- NdCuGe (I4$_1$md): r2SCAN meta-GGA (remark: 4f moments left out; the magnetic order is undecided) maximum local magnetic moment 0.06 Bohr magnetons, μ$_{0M}$ 0.04 T, modulus of the electron spin polarization P(E$_F$) 17 %
- NiCr$_3$Ru$_4$(BO$_3$)$_8$ (P$\bar{1}$), point defect V$_\text{O}$[0]: r2SCAN meta-GGA vacancy-induced Δμ$_{tot}$ 2 Bohr magnetons
- GaAsSe (P3m1), point defect H$_\text{i}$: the study of a defect in DD-RSH-CAM (with r2SCAN+rVV10's lattice and size correction) DD-RSH-CAM donor transition level below the conduction band minimum 0.70 eV, defect acceptor ionization energy E$_A$ − E$_V$ from DD-RSH-CAM 0.36 eV, DD-RSH-CAM energy separation between the deepest defect level and the nearer of the VBM and CBM 0.36 eV, DD-RSH-CAM formation energy of H_i⁺ at the VBM referenced to H$_2$ gas 1.35 eV
- Sr3GeO (P63/mmc): HSE06 hybrid DFT theoretical smallest direct band-gap energy E$_g$,dir 1.35 eV, theoretical E$_g$^SOC 1.29 eV
- Sr$_3$In$_4$Se$_5$ (P$\bar{3}$m1): r2SCAN+rVV10 shear modulus of elasticity 24 GPa, modulus of elasticity 59 GPa
- Nb$_3$HC$_2$O (P$\bar{3}$m1): r2SCAN meta-GGA crystallographic density D$_x$ 6.96 g/cm³, cohesive energy 6.62 eV atom⁻¹, density of states at the Fermi level 0.335 per eV per atom
- Rb$_2$ZrTe$_3$O$_{12}$ (R$\bar{3}$m): HSE06 hybrid DFT theoretical smallest direct band-gap energy E$_g$,dir 4.03 eV
- BiPO$_4$ (I4$_1$/amd): r2SCAN meta-GGA E$_f$ -2.1 eV atom⁻¹; vs measured: BiPO4 (monoclinic, P21/c): formation enthalpy = -1173 kJ/mol
- BaLa$_2$O$_2$N (P$\bar{3}$m1): r2SCAN+rVV10 bulk elastic modulus 116 GPa
- LuHfN2 (Fd-3m): r2SCAN meta-GGA crystallographic density D$_x$ 12.90 g/cm³, signed distance to the hull of all other phases (positive above) -8 meV/atom, cohesive energy 7.09 eV atom⁻¹, density of states at the Fermi level 0.20 per eV per atom
- Cu$_3$TiO$_4$ (P2/m): r2SCAN+U E$_f$ -1.6 eV atom⁻¹
- LiMg2Cd2AlTe6 (C222): r2SCAN with spin-orbit coupling linear spin-splitting coefficient at the conduction band minimum (r2SCAN) 0.15 eV Å, Rashba-like share of the spin pattern at the bottom of the conduction band (r2SCAN meta-GGA) 0.00 %, proportion of conduction band edge spin polarization along one axis, r2SCAN meta-GGA 58 %, r2SCAN overall share of conduction-band-edge spins along a single axis 58 %, r2SCAN VBM valley splitting 0.000 meV
- InGaSeS$_2$ (R$\bar{3}$m): HSE06+D3 theoretical band-gap energy 2.0 eV
- LiMg2GaTe4 (Pmn21): r2SCAN+rVV10 E$_f$ -0.9 eV atom⁻¹
- orthorhombic LaGaO$_3$ (Pnma), point defect Na$_\text{i}$: the study of a defect (r2SCAN, against HSE06's band edges, with one trapped carrier's self-interaction removed) defect formation energy at mid-gap under the most favorable growth conditions 3.89 eV, Na_i formation energy (E$_F$ at midgap, elemental Na reference) 2.99 eV
- VFe$_3$Co$_4$ (R$\bar{3}$m): r2SCAN meta-GGA magnetization M 2.0 μ_B/atom
- Be$_3$Ta$_2$N$_4$ (P6$_3$/mmc), point defect V$_\text{N}$[0]: r2SCAN meta-GGA vacancy-induced Δμ$_{tot}$ 1 Bohr magnetons
- Co$_3$MnSe$_2$S$_6$ (R$\bar{3}$): r2SCAN meta-GGA magnetization M 0.7 μ_B/atom
- Sr$_4$MnO$_6$ (R$\bar{3}$c): GGA-PBEsol bulk elastic modulus 103 GPa
- Zn$_4$Ta$_2$O$_9$ (Pbcn): r2SCAN meta-GGA magnetization M 0.0 μ_B/atom
- LuHfTaO$_6$ (P2$_1$/c): HSE06 hybrid DFT theoretical smallest direct band-gap energy E$_g$,dir 6.09 eV, crystallographic density D$_x$ 9.33 g/cm³, signed distance to the hull of all other phases (positive above) 28 meV/atom
- Mn$_5$Ga$_2$Si(114) slab (I4/mmm): r2SCAN meta-GGA γ$_{surf}$ 1.4 J m-2
- HfRu8Si7 (Pm-3m): revTPSS magnetization M 0.0 μ_B/atom
- ScTa$_2$N (I4/mmm), O at infinite dilution: r2SCAN meta-GGA E$_{sol}$(O_N) -6.56 eV, ΔH$_{sol}$(O on N site) at saturation 0.45 eV, ΔV per O-for-N substitution -1.1 Å^3
- Na$_2$AgSb(310) slab (Cmcm): r2SCAN meta-GGA γ$_{surf}$ 0.5 J m-2
- InGa$_2$AlO$_6$ (C2/m): r2SCAN meta-GGA E$_f$ -2.3 eV atom⁻¹
- Pt$_2$AgHg$_2$ (I4/mmm): GGA-PBEsol crystallographic density D$_x$ 17.08 g/cm³, density of states at the Fermi level 0.32 per eV per atom
- IrPd$_{12}$Pt$_3$Sb$_{16}$ (P$\bar{3}$m1): r2SCAN meta-GGA E$_f$ -0.4 eV atom⁻¹
- HfTiC (P6$_3$/mmc): GGA-PBEsol crystallographic density D$_x$ 9.29 g/cm³, signed distance to the hull of all other phases (positive above) 128 meV/atom, density of states at the Fermi level 0.56 per eV per atom
- Ti$_2$Fe$_2$CoGa (P$\bar{3}$m1): r2SCAN meta-GGA V/N 12 Å^3/atom
- SrCu2Si2 (I4/mmm): r2SCANh theoretical band-gap energy 0.0 eV
- RbAgCuTaS$_4$ (Ama2): r2SCAN meta-GGA V/N 26 Å^3/atom